At the DFT (PBE) level, VTa4Si3 in I4/mcm (non-spin-polarized) shows a D_calc of 11.61 g/cm³, a crystal binding energy relative to isolated atoms of 7.05 eV/atom and an electronic DOS g(EF) of 0.46 per eV per atom.

At the r2SCAN+U level, Sr2Fe2O5 in P4/mmm shows a D_calc of 5.20 g/cm³ and a ΔE vs. competing phases of 34 meV/atom.

At the r2SCAN+rVV10 level, SmAsTe in Pnma shows a D_calc of 7.48 g/cm³ and a ΔE vs. competing phases of -80 meV/atom.

According to DFT (PBE), Al3Fe3O8 in R-3m has a D_calc of 4.44 g/cm³, a ΔE vs. competing phases of 96 meV/atom, a crystal binding energy relative to isolated atoms of 5.62 eV/atom and an electronic DOS g(EF) of 0.25 per eV per atom.